Simulation summary

We ran r²SCAN + SOC on C11b tungsten disilicide (r2SCAN-relaxed structure) and found that its product ρλ of resistivity and mean free path (constant mean free path, along a) is 57.6 ×10⁻¹⁶ Ω m², its product ρλ of resistivity and mean free path (constant mean free path, along c) is 45.7 ×10⁻¹⁶ Ω m² and its product ρλ of resistivity and mean free path (constant mean free path, from the conductivity's mean over directions) is 53.0 ×10⁻¹⁶ Ω m². We ran LAK on NbRh (P2/m, monoclinic) (remark: not checked against measurements; the lattice has imaginary phonons at 295 K in one or more functionals) and found that its product ρλ of resistivity and mean free path (constant mean free path, xx, along a) is 6.84 ×10⁻¹⁶ Ω m², its product ρλ of resistivity and mean free path (constant mean free path, yy, along b) is 6.54 ×10⁻¹⁶ Ω m², its product ρλ of resistivity and mean free path (constant mean free path, zz) is 12.0 ×10⁻¹⁶ Ω m², its product ρλ of resistivity and mean free path (constant mean free path, xz) is -0.340 ×10⁻¹⁶ Ω m² and its product ρλ of resistivity and mean free path (constant mean free path, averaged over directions) is 7.84 ×10⁻¹⁶ Ω m². We ran TASK on CrB-type ScSi (Cmcm) (remark: not checked against measurements) and found that its product ρλ of resistivity and mean free path (constant mean free path, along a) is 45.7 ×10⁻¹⁶ Ω m², its product ρλ of resistivity and mean free path (constant mean free path, along b) is 31.1 ×10⁻¹⁶ Ω m², its product ρλ of resistivity and mean free path (constant mean free path, along c) is 7.02 ×10⁻¹⁶ Ω m² and its product ρλ of resistivity and mean free path (constant mean free path, averaged over directions) is 15.3 ×10⁻¹⁶ Ω m². When NiAs-type RhBi (P6₃/mmc, hexagonal) (r2SCAN-relaxed structure) is calculated with r²SCAN (remark: the lattice has imaginary phonons at 295 K in one or more functionals), the product ρλ of resistivity and mean free path (constant mean free path, along a) is 8.44 ×10⁻¹⁶ Ω m², the product ρλ of resistivity and mean free path (constant mean free path, along c) is 12.0 ×10⁻¹⁶ Ω m² and the product ρλ of resistivity and mean free path (constant mean free path, from the conductivity's mean over directions) is 9.36 ×10⁻¹⁶ Ω m².